crystal, space group, case, method, remark, result
Mg4CuZn, I422, "(100) surface, 13.1 Å film", r2SCAN+D3(BJ), -, calculated band gap 0.0 eV
cubic perovskite BaNbO3, Pm-3m, -, rev-vdW-DF2, "doubtful: the k-mesh, or the interpolation on it, may be too coarse", density of states within about 0.4 eV of the Fermi level 0.293 states/eV per atom
In2Zn, "Fm-3m, #225", "neutral antisite Zn on the In sublattice (Zn_In), 24 atoms/cell", r2SCAN+rVV10, doubtful, density of states within about 0.4 eV of the Fermi level 0.322 states/eV per atom
Ir3Fe, "Pm-3m, #221", "Co substituting for Fe (Co_Fe), 1 in every 8 substituted", r2SCAN+rVV10, -, density of states within about 0.4 eV of the Fermi level 0.881 states/eV per atom; spin polarisation near the Fermi level 15.84 %; net spin moment of the cell 30.08 μB; largest spin moment on one atom 3.288 μB
CoNi4Al5, C2/m, -, MEAM (force field), doubtful: it relaxed to a cell whose proportions differ from the given one's by over 8%, shear modulus (Hill average) 50.10 GPa; Young's modulus (Hill average) 135.8 GPa; Poisson's ratio (Hill average) 0.356; longitudinal speed of sound in a polycrystal 6.146 km/s; transverse speed of sound in a polycrystal 2.909 km/s; elastic Debye temperature 425.4 K
SnInZr, "Cmcm, #63", -, GGA-PBEsol, -, density of states within about 0.2 eV of the Fermi level 0.502 states/eV per atom; shear modulus (Hill average) 55.74 GPa; Young's modulus (Hill average) 139.6 GPa; Poisson's ratio (Hill average) 0.252; longitudinal speed of sound in a polycrystal 4.545 km/s; transverse speed of sound in a polycrystal 2.616 km/s
Rb5H3Cl2, C2/m, "neutral Rb vacancy (12-fold site), 30-atom cell", rev-vdW-DF2, -, net spin moment of the cell 0.999 μB; largest spin moment on one atom 0.069 μB
(001)-oriented Pt3Ti2 surface, "Cmcm, #63", thickness t = 6.9 Å, MEAM (force field), doubtful: the cell's symmetry or starting geometry may have kept it from a lower structure, surface energy 2.5 J/m²
(11-20)-oriented NiRhBa2 surface, "R3m, #160", thickness t = 4.2 Å, GGA-PBEsol, -, surface energy 0.7 J/m²
MgYAu4Al2, R-3m, "neutral Au vacancy (14-fold site), 32-atom cell", r²SCAN, -, density of states within about 0.4 eV of the Fermi level 0.365 states/eV per atom
Cu4Ag3, "P1, #1", "neutral antisite Ag on the Cu sublattice (Ag_Cu) (next to 6 Ag and 5 Cu), 35 atoms/cell", HSE03, -, density of states within about 0.4 eV of the Fermi level 0.235 states/eV per atom
ZrGeO4, "C2/c, #15", "Si substituting for Ge (Si_Ge), 1 in every 4 substituted", MACE-MPA-0 (machine-learned potential), -, substitution energy -3.0 eV